[r²SCAN] strontium ruthenium oxide Sr2Ru3O10 (space group No. 2): net magnetic moment = 0.00 μB per atom
[r²SCAN] strontium gallium silicide Sr3Ga2Si3 (space group No. 63): field gradient Vzz (Ga) = -3.15 ×10²¹ V/m², field gradient's asymmetry (Ga) = 0.30, quadrupole coupling size (Ga) = 13.0 MHz, highest NQR line (Ga) = 6.61 MHz
[r²SCAN] barium palladium fluoride BaPdF5 (space group No. 2): field gradient Vzz (Ba) = -4.19 ×10²¹ V/m², field gradient's asymmetry (Ba) = 0.70, quadrupole coupling size (Ba) = 23.9 MHz, highest NQR line (Ba) = 12.9 MHz
[r2SCAN+rVV10] NbNiTeSe (space group No. 53): states at the Fermi level per eV per atom of its element (Ni 3d) = 0.44, states at the Fermi level per eV per atom of its element (Nb 4d) = 0.86, states at the Fermi level per eV per atom of its element (Te 5s) = 0.009, states at the Fermi level per eV per atom of its element (Te 5p) = 0.17, states at the Fermi level per eV per atom of its element (Se 4p) = 0.14
[r²SCAN] nickel gallium boride Ni6GaB2 (space group No. 71): width of hyperbolic range = 0.00 eV, mean interband ε2 from 800 to 2500 nm = 53
[r2SCAN+rVV10] lithium thallium cadmium bromide LiTlCd2Br6 (space group No. 15): formation energy = -1.08 eV per atom
[r²SCAN] strontium zinc platinum oxide Sr2ZnPtO6 (space group No. 148): density = 7.12 g/cm³
[r²SCAN] Ta-Fe-Pt compound TaFe5Pt6 (space group No. 65): sizes of spin moments (with spin-orbit coupling, Ta) = 0.38 μB, sizes of spin moments (with spin-orbit coupling, Pt) = 0.26 μB, net spin moment (with spin-orbit coupling) = 16.27 μB per formula unit
[r2SCAN shifted to the HSE06 gap] thallium silver selenide TlAgSe (space group No. 62): refractive index at 589 nm (along a) = 4.73, refractive index at 589 nm (along b) = 4.51, refractive index at 589 nm (along c) = 4.25
[r²SCAN] copper gold germanide CuAu3Ge (space group No. 11): states at Fermi level with spin-orbit coupling = 0.26 per eV per atom
[r²SCAN] Mg-Pt-Ga compound Mg2Pt5Ga (space group No. 55): field gradient Vzz (Mg) = 0.41 ×10²¹ V/m², field gradient's asymmetry (Mg) = 0.97, quadrupole coupling size (Mg) = 1.97 MHz, highest NQR line (Mg) = 0.522 MHz, field gradient Vzz (Ga) = 4.92 ×10²¹ V/m², field gradient's asymmetry (Ga) = 0.00
[r2SCAN+rVV10] MnC6O2N6H8 (space group No. 12): electron density of states mass = 13 m_e, effective density of conduction states at 300 K = 1.2e+21 per cm³, distance to the next conduction band of its spin = 0.20 eV, hole density of states mass = 28 m_e, effective density of valence states at 300 K = 3.6e+21 per cm³, distance to the next valence band of its spin = 0.08 eV